DFT-HSE06 run on ZnThTeO6 (P312) finished: net spin moment = 0.00 μB/atom
DFT-r2SCAN run on CaI2·H2O (Imm2) finished: computed lowest direct bandgap = 3.89 eV
Boltzmann equation in PET-MAD, on a structure that the potential relaxed and DFT didn't run on PbTeS3 (#19), temperature: 300 finished: coherence fraction κ_C/κ_L at 300 K (MLIP, BTE) = 49 %, 4-phonon scattering normalised by total scattering for heat-transporting modes at 300 K (phonon Boltzmann equation, MLFF) = 15 %, Λ_50 at 300 K (phonon BTE, MLIP) = 2.5 nm
DFT-PBEsol run on NaPtH3 (Pm-3m) finished: net spin moment = 0.00 μB/atom
r2SCAN, for the best-conducting or the mean polarisation run on SrCu2Sb2 (#129) finished: energy of the lowest-lying plasmon mode for the most conducting or the mean polarization = 13.47 eV
DFT-r2SCAN run on Li2AlGe3 (#115) finished: D_calc = 3.87 g/cm^3, energy above the convex hull of competing phases = 132 meV per atom, cohesive energy of the solid = 3.21 eV/atom, N(E_F) = 0.35 per eV per atom
DFT-r2SCAN run on PbTeO3 (lead(II) tellurite) (#14) (remark: without LO-TO splitting) finished: ω_max(Γ) = 745 cm^-1
DFT-r2SCAN run on RbZnSb3O6 (#143) finished: net spin moment = 0.00 μB/atom
DFT-r2SCAN run on ordered Ba0.5Sr0.5 (#65) finished: D_calc = 3.11 g/cm^3, cohesive energy of the solid = 1.91 eV/atom
DFT-r2SCAN run on Ba4HfSn3O12 (#229) finished: electron effective mass = 0.32 mₑ
r2SCAN+rVV10 run on rock-salt lanthanum monoarsenide finished: D_calc = 6.03 g/cm^3, energy above the convex hull of competing phases = -270 meV per atom, cohesive energy of the solid = 5.48 eV/atom, N(E_F) = 0.02 per eV per atom; vs measured: cohesive energy = 1039 kJ/mol (heats of formation)
DFT-PBE run on ZrReSi (#189) finished: net spin moment = 0.00 μB/atom
Boltzmann equation in PET-MAD, on a structure that the potential relaxed and DFT didn't run on Ba2Ge (#62), temperature: 300 finished: Tr(κ_L)/3 at 300 K (BTE, ML interatomic potential) = 0.73 W/mK, largest principal value of the lattice thermal conductivity tensor at 300 K (machine learning interatomic potential, phonon BTE) = 0.75 W/mK, lowest directional lattice thermal conductivity at 300 K from the Boltzmann transport equation with a machine-learning interatomic potential = 0.71 W/mK, max-to-min anisotropy ratio of the phonon thermal conductivity at 300 K from BTE calculations with a machine-learned force field = 1.05, directionally averaged lattice thermal conductivity κ_L of the isotopically pure crystal at 300 K from the phonon BTE with an ML potential = 0.73 W/mK, average phonon linewidth as a percentage of frequency at 300 K from a BTE calculation with a machine learning potential (MLP) = 4.2 %
vdW-DF-cx run on SnSiP (#164) finished: net spin moment = 0.00 μB/atom
DFT-PBEsol run on Hf2TaSi2 (#127) finished: volume = 16.8 Å^3/atom
Boltzmann equation in PET-MAD, on a structure that the potential relaxed and DFT didn't run on RbCaBi (#129), temperature: 300 finished: Tr(κ_L)/3 at 300 K (BTE, ML interatomic potential) = 1.83 W/mK, largest principal value of the lattice thermal conductivity tensor at 300 K (machine learning interatomic potential, phonon BTE) = 2.28 W/mK, lowest directional lattice thermal conductivity at 300 K from the Boltzmann transport equation with a machine-learning interatomic potential = 0.94 W/mK, max-to-min anisotropy ratio of the phonon thermal conductivity at 300 K from BTE calculations with a machine-learned force field = 2.42, directionally averaged lattice thermal conductivity κ_L of the isotopically pure crystal at 300 K from the phonon BTE with an ML potential = 1.85 W/mK, average phonon linewidth as a percentage of frequency at 300 K from a BTE calculation with a machine learning potential (MLP) = 2.0 %